Computed values

compound & space group & theory & remark & result & experimental value \\
\hline
V2OCl2 & Fddd & r2SCAN+U & - & site magnetic moment (max.) 2.11 μ_B; spontaneous magnetization 0.00 T; E(lowest non-FM order) − E(FM) -139 meV per magnetic atom & - \\
monoclinic Y-Mn-Fe compound Y2Mn3Fe & C2/m, monoclinic & DFT (PBE) & - & site magnetic moment (max.) 2.34 μ_B; spontaneous magnetization 0.40 T; absolute spin polarisation at the Fermi level 23 %; E(lowest non-FM order) − E(FM) -78 meV per magnetic atom & - \\
cubic CsMnVO4 (cesium manganese vanadium oxide) & F-43m, cubic & r2SCAN+U & - & site magnetic moment (max.) 3.90 μ_B; spontaneous magnetization 0.00 T; E(lowest non-FM order) − E(FM) -7 meV per magnetic atom & - \\
monoclinic Li2CoO3 (lithium cobalt oxide) & C2/m, monoclinic & r2SCAN+U & - & site magnetic moment (max.) 0.82 μ_B; spontaneous magnetization 0.24 T; absolute spin polarisation at the Fermi level 100 %; E(lowest non-FM order) − E(FM) 45.9 meV per magnetic atom & - \\
LuMnFe2 & R3m & r2SCAN meta-GGA & - & site magnetic moment (max.) 3.36 μ_B; spontaneous magnetization 0.25 T; absolute spin polarisation at the Fermi level 3 %; E(lowest non-FM order) − E(FM) -41 meV per magnetic atom & - \\
cubic FeCoGaSi (iron cobalt gallium silicide) & F-43m, cubic & r2SCAN meta-GGA & - & site magnetic moment (max.) 1.18 μ_B; spontaneous magnetization 0.00 T; absolute spin polarisation at the Fermi level 0.0 %; E(lowest non-FM order) − E(FM) -87 meV per magnetic atom & - \\
tetragonal KNiCrF6 (potassium nickel chromium fluoride) & P4_2/mmc, tetragonal & DFT (PBE) & - & site magnetic moment (max.) 2.44 μ_B; spontaneous magnetization 0.47 T; E(lowest non-FM order) − E(FM) 8.5 meV per magnetic atom & - \\
tetragonal Np-In-Sn compound Np2In5Sn & P4/mmm, tetragonal & r2SCAN meta-GGA & - & site magnetic moment (max.) 3.83 μ_B; spontaneous magnetization 0.00 T; absolute spin polarisation at the Fermi level 0.0 %; E(lowest non-FM order) − E(FM) -30 meV per magnetic atom & - \\
tetragonal KAgReCl6 (potassium silver rhenium chloride) & P4_2/mmc, tetragonal & r2SCAN meta-GGA & - & site magnetic moment (max.) 1.81 μ_B; spontaneous magnetization 0.00 T; E(lowest non-FM order) − E(FM) -10 meV per magnetic atom & - \\
FeSc2O4(OH) & R3m & r2SCAN meta-GGA & - & site magnetic moment (max.) 3.64 μ_B; spontaneous magnetization 0.00 T; E(lowest non-FM order) − E(FM) -299 meV per magnetic atom & - \\
Y2Co3P4 & P-4m2 & r2SCAN meta-GGA & the magnetic order is undecided & site magnetic moment (max.) 0.76 μ_B; spontaneous magnetization 0.06 T; absolute spin polarisation at the Fermi level 6 % & - \\
tetragonal BaMg2MnS4 (barium magnesium manganese sulfide) & I-42m, tetragonal & r2SCAN meta-GGA & - & site magnetic moment (max.) 4.18 μ_B; spontaneous magnetization 0.00 T; E(lowest non-FM order) − E(FM) -5 meV per magnetic atom & - \\
hexagonal Co-Rh compound CoRh & P-6m2, hexagonal & r2SCAN meta-GGA & - & site magnetic moment (max.) 2.18 μ_B; spontaneous magnetization 1.27 T; absolute spin polarisation at the Fermi level 50 %; E(lowest non-FM order) − E(FM) 62.8 meV per magnetic atom & - \\
Zr2Mn3Fe & P63/mmc & r2SCAN meta-GGA & - & site magnetic moment (max.) 3.19 μ_B; spontaneous magnetization 0.52 T; absolute spin polarisation at the Fermi level 1 %; E(lowest non-FM order) − E(FM) -41 meV per magnetic atom & - \\
cubic RbFeBr3 (rubidium iron bromide) & Pm-3m, cubic & HSE06 hybrid DFT & - & site magnetic moment (max.) 3.59 μ_B; spontaneous magnetization 0.00 T & RbFeBr3 (P63cm): ordered moment 2.2 μB (powder, for Fe, 1.7 K, triangular model, all Fe moments equal; collinear model fits equally well, neutron diffraction) \\
Cs2TlVF6 & Fm-3m & r2SCAN+U & - & site magnetic moment (max.) 1.54 μ_B; spontaneous magnetization 0.12 T; E(lowest non-FM order) − E(FM) 0.0 meV per magnetic atom & - \\
tetragonal Fe-Co-Pt compound FeCoPt & I4mm, tetragonal & r2SCAN meta-GGA & - & site magnetic moment (max.) 3.16 μ_B; spontaneous magnetization 1.64 T; absolute spin polarisation at the Fermi level 58 %; E(lowest non-FM order) − E(FM) 37 meV per magnetic atom & - \\
rhombohedral GdO2H & R-3m, rhombohedral & DFT (PBE) & - & site magnetic moment (max.) 6.80 μ_B; spontaneous magnetization 0.00 T; E(lowest non-FM order) − E(FM) -7 meV per magnetic atom & - \\
Na2FeN2 & Ibam & r2SCAN meta-GGA & - & site magnetic moment (max.) 2.36 μ_B; spontaneous magnetization 0.00 T; absolute spin polarisation at the Fermi level 0.0 %; E(lowest non-FM order) − E(FM) -233 meV per magnetic atom & - \\
orthorhombic Na2CrTe2 (sodium chromium telluride) & Immm, orthorhombic & r2SCAN meta-GGA & - & site magnetic moment (max.) 3.74 μ_B; spontaneous magnetization 0.00 T; E(lowest non-FM order) − E(FM) -1 meV per magnetic atom & - \\
monoclinic Na2AgHgF6 (sodium silver mercury fluoride) & P2_1/c, monoclinic & r2SCAN meta-GGA & - & site magnetic moment (max.) 0.56 μ_B; spontaneous magnetization 0.00 T; E(lowest non-FM order) − E(FM) -1 meV per magnetic atom & - \\
tetragonal CeCuSbF & P4/nmm, tetragonal & r2SCAN meta-GGA & - & site magnetic moment (max.) 1.01 μ_B; spontaneous magnetization 0.00 T; E(lowest non-FM order) − E(FM) -39 meV per magnetic atom & - \\
tetragonal Mn-Rh-Pt compound MnRhPt2 & P4/mmm, tetragonal & r2SCAN meta-GGA & - & site magnetic moment (max.) 4.00 μ_B; spontaneous magnetization 0.00 T; absolute spin polarisation at the Fermi level 0.0 %; E(lowest non-FM order) − E(FM) -60 meV per magnetic atom & - \\
hexagonal U-Cu-Ga compound UCuGa & P6_3mc, hexagonal & r2SCAN meta-GGA & - & site magnetic moment (max.) 2.19 μ_B; spontaneous magnetization 0.00 T; absolute spin polarisation at the Fermi level 0.0 %; E(lowest non-FM order) − E(FM) -68 meV per magnetic atom & - \\